| Crystal | System | Functional | Remark | Result |
|---|---|---|---|---|
| Si(100)-(2×1), with one Cl on each dimer atom | etch step Cl2(g) → Cl (on the site's neighbour Si) + Cl (on the site's own Si), with the surface's Si-Si parted (the first reaction of Cl2 near the Si-O back bond of (*O)(*Si)(*SiCl)SiCl; O inserted in one of its back bonds), 1.18 nm² cell | r²SCAN+rVV10 | so low a frequency is only rough | TS imaginary frequency (lower bound) 101 cm-1 |
| α-cristobalite SiO$_2$(101) with 4.9 single Si-OH groups per nm² | reaction O-SiH3* + N2H4 → O-SiH2(NHNH2)* + H2 (co-reactant's ligand exchange; following O-H* + SiH3(NiPr2) → O-SiH3* + HNiPr2; the grafted Si is bonded to one O of the surface), A = 1.63 nm² per surface cell | r²SCAN+rVV10 | - | lower bound on the TS imaginary frequency 733 cm-1 |